First-principles data

ZrTi5C6 (C2/m) by r2SCAN => shear modulus G 183 GPa, elastic modulus 442 GPa
orthorhombic barium manganese telluride (Ba<sub>2</sub>MnTe<sub>3</sub>) (Pnma, #62) by r2SCAN+rVV10 => shear modulus G 18 GPa, elastic modulus 46 GPa